Simulation summary

Task: estimate the rev-vdW-DF2 result for B2 adsorbed on the Mo(321) surface.
Answer: net Bader charge on the adsorbate -1.22 e, work function change on adsorption (one adsorbate per 1.11 nm²) 0.15 eV and highest harmonic wavenumber of the adsorbate 678 cm-1

Task: estimate the ωB97M-V//ωB97X-D3(BJ) result for the formation of MoCl₄ and CH₃Cl from MoCl₅ and CH₃ via gas-phase abstraction.
Answer: Eckart tunneling factor at the highest transition state (100 °C) 1, Eckart tunneling factor at the highest transition state (200 °C) 1, Eckart tunneling factor at the highest transition state (300 °C) 1 and Eckart tunneling factor at the highest transition state (400 °C) 1

Task: estimate the r²SCAN+rVV10//rev-vdW-DF2 result for the loss of one Cl atom from adsorbed Al(CH₃)₃Cl to the Al/Rh-terminated RhAl(110) surface, leaving Al(CH₃)₃* and Cl* (remark: this method puts whole depositions too far uphill; a pose with a barely broken bond is lower).
Answer: reaction energy (each species adsorbed separately) -0.49 eV

Task: estimate the harmonic transition-state theory on optB88-vdW//rev-vdW-DF2 result for SiF₂I₂* → SiFI₂* + F* on the Si-terminated Mo₃Si(110) surface (remark: the same calculation in rev-vdW-DF2 missed its lab check on barriers).
Answer: log10 of the forward rate constant in s⁻¹ (200 °C) -0.1, log10 of the forward rate constant in s⁻¹ (300 °C) 2.2, log10 of the forward rate constant in s⁻¹ (400 °C) 3.8, log10 of the backward rate constant in s⁻¹ (300 °C, per site at unit coverages) -1.1 and log10 of the reaction probability per collision from the gas (300 °C) -0.3

Q: What does PBEsol (partly with r²SCAN force constants) + T-matrix and Boltzmann transport give for the point defect Mg_C in 4H-SiC (polytype 4H, Mg relaxed away from the quasi-cubic C position, resembling a vacancy–interstitial pair, 1×10²⁰ neutral defects per cm³) (remark: the same calculation in r2SCAN missed its lab check; from a small supercell, whose images affect the defect strongly)?
A: The mean phonon-defect scattering rate from the force-constant change alone (2 THz) is 0.91 ns⁻¹, the mean phonon-defect scattering rate from the force-constant change alone (3 THz) is 6.1 ns⁻¹, the mean phonon-defect scattering rate from the force-constant change alone (4 THz) is 36 ns⁻¹, the mean phonon-defect scattering rate from the force-constant change alone (6 THz) is 190 ns⁻¹, the mean phonon-defect scattering rate from the force-constant change alone (8 THz) is 200 ns⁻¹ and the mean phonon-defect scattering rate from the force-constant change alone (12 THz) is 220 ns⁻¹.

Q: What does r²SCAN+rVV10 give for the reaction O-[C3H9Si]* + MoOF4 → O-MoOF3* + [C3H9Si]F at a full inhibitor layer of (dimethylamino)trimethylsilane (bound by SiMe3(NMe2) + H* → SiC3H9* + C2H7N; 2.8 per nm²) on amorphous SiO₂ film surface with an areal OH density of 4.1/nm² (1.45 nm² periodic slab model) (remark: not checked against measurements; one patch of a glass that a learned potential made; the separated products may be too high; the slab has a lower form)?
A: The reaction energy (from the separated reactants to the separated products) is 0.01 eV.

Q: What does r2SCAN give for an O atom (bonded to 1 Ga and 3 Zn; to 1 Ga and 2 Zn without the defect; 3.93 Å from the defect) at an O vacancy holding two H (charge +2; as one H on metal and a hydroxyl; the missing O was bonded to 2 In and 1 Ga; nearest metals Ga at 1.8 Å, In at 2.4 Å, Zn at 2.9 Å, In at 3.0 Å and In at 3.7 Å) in a-InGaZnO₄ model prepared by cooling at 270 K/ps (remark: such values missed their lab check; a learned potential made the glass)?
A: The quadrupole coupling C_Q of ¹⁷O is -3.07 MHz and the field-gradient asymmetry η is 0.12.

Q: What does r2SCAN give for Ga-doped SiGe (F-43m, 7.3×10²⁰ cm⁻³, 3.12% of Si sites substituted) (ordered alloy, neutral dopants in a periodic supercell, undoped r2SCAN lattice parameters, without SOC) (remark: not checked against measurements)?
A: The dopant scattering potential for holes (rms matrix element times cell volume, between states 0.57 Å⁻¹ apart and 0.34 eV from the band edge) is 66 eV Å³.

Q: What does r²SCAN+rVV10 give for the reaction Si-O + CH3OH → Si-OCH3 + H-O of one molecule with one Si-O bond in carbon-doped oxide (SiCOH) with two CH3 for every three Si (amorphous Si₂₇C₁₈O₄₅H₅₄ model) (pre-reaction complex at a representative 1.62 Å Si–O bond, attacked Si coordinated by 4 O, leaving O by 2 Si at 145° to that bond) (remark: the glass is a bond-switching model)?
A: The Bader charge of the attacked Si is 3.27 e, the Bader charge of the leaving O is -1.64 e, the Bader charge of the molecule's O is -1.18 e and the Bader charge of the transferred H is 0.61 e.

Task: estimate the HSE06-D3(BJ)//r²SCAN+rVV10 result for the reaction [C2H5O]* + Mo(NtBu)2(NMe2)2 → NMe2* + [C2H5O]Mo(NtBu)2(NMe2) (Mo(NtBu)2(NMe2)2 = bis(tert-butylimido)bis(dimethylamido)molybdenum) at a full inhibitor layer of ethanol (bound by EtOH + OH* → C2H5O* + H2O; 5.4 per nm²) on amorphous Al₂O₃ film surface with an areal OH density of 7.2/nm² (1.11 nm² periodic slab model) (remark: not checked against measurements; one patch of a glass that a learned potential made; the slab has a lower form).
Answer: reaction energy (from the separated reactants to the separated products) 1.35 eV

Task: estimate the optB88-vdW//r²SCAN+rVV10 result for the reaction C2H3O2* + H2O → AcOH + OH* at a full inhibitor layer of acetic acid (bound by AcOH + NH2* → C2H3O2* + NH3; 4.3 per nm²) on NH₂/NH-terminated amorphous Si₃N₄ (4.3 NH₂/nm², 4.3 NH/nm²) (1.16 nm² periodic slab model) (remark: r2SCAN+rVV10 missed its lab check on layers' densities and losses; its edge-sharing tetrahedra may be unusually reactive; one patch of a glass that a learned potential made; the saddle covers only part of the step; the slab has a lower form; the top comes before the co-reactant splits).
Answer: activation barrier (from the adsorbed state) 0.91 eV and transition-state energy (relative to the separated reactants) 0.28 eV

Q: What does transition-state theory with Eckart tunneling on ωB97M-V//ωB97X-D3(BJ) give for the gas-phase ligand exchange Rh(hfac)(CO)2 + Al(CH3)3 → Rh(CH3)(CO)2 + Al(hfac)(CH3)2 (hfac: hexafluoroacetylacetonate) (remark: not checked against measurements; one step's saddle wasn't found in DFT; overstated, as the saddle lies below the reactants)?
A: The log10 of the rate constant in cm³ molecule⁻¹ s⁻¹ (100 °C, high-pressure limit) is -13.8, the log10 of the rate constant in cm³ molecule⁻¹ s⁻¹ (200 °C, high-pressure limit) is -14.1, the log10 of the rate constant in cm³ molecule⁻¹ s⁻¹ (300 °C, high-pressure limit) is -14.3 and the log10 of the rate constant in cm³ molecule⁻¹ s⁻¹ (400 °C, high-pressure limit) is -14.4.

Q: What does ωB97M(2) with measured sublimation enthalpies give for the reaction Rh(EtCp)(CO)2(g) → Rh(s) + 19/20 cyclo[C(CHCH3)CHCHCHCH](g) + 2 CO(g) + 7/20 CH4(g) (remark: the same calculation in ωB97M-V missed its lab check)?
A: The reaction enthalpy at 298 K is 1.82 eV.

Q: What does RPBE//rev-vdW-DF2 give for V2B3 (Cmcm) (remark: not checked against measurements)?
A: The harmonic free energy of formation at 200 °C is -0.768 eV/atom, the harmonic free energy of formation at 300 °C is -0.763 eV/atom and the harmonic free energy of formation at 400 °C is -0.758 eV/atom.

Task: estimate the r²SCAN + T-matrix and Boltzmann transport result for Ni on Mg's site in MgO (Fm-3m) (charge +2, no free-carrier scattering, 1e20 defects/cm³) (remark: this method missed its lab check on dopants that give free carriers).
Answer: lattice thermal conductivity at 300 K (with only the defect's mass change) 46.5 W/(m K)

Task: estimate the optB88-vdW//rev-vdW-DF2 result for the surface reaction CH₃N(CH₃)CHCHN(CH₃)CH₃(ads) + O(ads) → CH₃N(CH₃)CHCN(CH₃)CH₃(ads) + OH(ads) on Co(0001) (remark: not checked against measurements).
Answer: reaction energy (each species adsorbed separately) 0.00 eV

Q: What does PBEsol on rescaled r²SCAN geometries give for a free-standing 0.46 nm diameter [100] nanowire of RhSi (P2₁3) (6 atoms per unit cell, composition Rh₃Si₃, T = 300 K, transport along the wire axis) (remark: not checked against measurements; partly reconstructed from the ideal cut)?
A: The ballistic conductance is 3.00 G₀, the ballistic conductance per cross-sectional area is 1.42 ×10¹⁵ S/m², the ratio to the bulk's ballistic conductance per area is 14.4 and the ratio to the bulk's conductivity (at the same constant relaxation time) is 28.1.

Q: What does PBEsol give for Fe (Im3̄m) (fully relaxed (110)[11̄0] shear deformation)?
A: The strain energy (at 21% shear strain) is 92.7 meV/atom and the strain energy (at 24.5% shear strain) is 118.4 meV/atom.

Task: estimate the scalar-relativistic r²SCAN result for an isolated pair of neutral Be and Y atoms (lowest electronic state found).
Answer: highest occupied orbital energy (0.35 Å apart) -3.65 eV, highest occupied orbital energy (0.4 Å apart) -3.66 eV, highest occupied orbital energy (0.45 Å apart) -3.73 eV, highest occupied orbital energy (0.5 Å apart) -3.90 eV, highest occupied orbital energy (0.6 Å apart) -3.73 eV and highest occupied orbital energy (0.7 Å apart) -3.43 eV

Task: estimate the r²SCAN with semicore states result for an O atom (bonded to 3 Ga at 1.85 to 1.99 Å) (the higher in coupling of 2 such) in amorphous phase of In-Ga-Zn-O with 2:2:1 cation stoichiometry (non-defective cell, melt-quench realization 7) (remark: such values missed their lab check; a learned potential made the glass).
Answer: quadrupole coupling C_Q of ¹⁷O 5.73 MHz

Task: estimate the transition-state theory on rev-vdW-DF2//r²SCAN+rVV10 result for the reaction Ru(EtCp)2 → C14H17Ru* + H* (by C-H scission; Ru(EtCp)2 = bis(ethylcyclopentadienyl)ruthenium) at a full inhibitor layer of 1,2,4-triazole (bound by triazole → C2H3N3*; 3.8 per nm²) on bare Ru(0001) (1.57 nm² cell, gas at 10 Pa) (remark: not checked against measurements; an unconfirmed saddle; the inhibitors move aside, over an unknown barrier; with estimated vibrations).
Answer: Arrhenius activation energy of the reaction from the adsorbed state (250 °C) 0.75 eV, log10 of the rate constant of the reaction from the adsorbed state in s⁻¹ (250 °C) 5.6, log10 of the reverse rate constant in s⁻¹ (250 °C) 9.2 and log10 of the reaction probability per collision (250 °C) -6.9

Task: estimate the transition-state theory on optB88-vdW//r²SCAN+rVV10 result for HfCl4 adsorbed on a full inhibitor layer of acetic acid (bound by AcOH + OH* → C2H3O2* + H2O; 3.9 per nm²), less one molecule per cell, on amorphous Ta₂O₅ film surface with an areal OH density of 4.7/nm² (10 Pa gas pressure, 1.27 nm² cell) (remark: not checked against measurements; one patch of a glass that a learned potential made; the slab has a lower form; with estimated vibrations).
Answer: log10 of the equilibrium fractional coverage by the intact molecule, ignoring reactions (250 °C) 0.0

Q: What does PBEsol on HSE06 geometries give for Cu on Zn's site in wurtzite ZnO (P63mc) (charge 0, spin 1/2, about Cs symmetry, nucleus: Cu with 4 O at 1.89 to 2.01 Å, part of the defect and with the most spin) (remark: not a gapped ground state in this method; its structure isn't quite that of the measured centre)?
A: The net spin on the atom (in its Voronoi cell) is 0.596 electrons.

Q: What does HISS give for interstitial O in amorphous In-Ga-Zn oxide (In:Ga:Zn = 3:1:1) (at a site where it rests at charge 0 as a peroxide ion, with O bonded to Zn at 1.97 Å, Ga at 2.04 Å, and O bonded to In at 2.09 Å, In at 2.19 Å) (remark: a learned potential made the glass; not checked against measurements, and a related check on crystals missed; a single hole may be bound too weakly; one site in one model)?
A: The transition level below conduction band (0/-1) is -0.07 eV, the transition level below conduction band (-1/-2) is 1.54 eV, the transition level above valence band (0/-1) is 3.14 eV and the transition level above valence band (-1/-2) is 1.53 eV.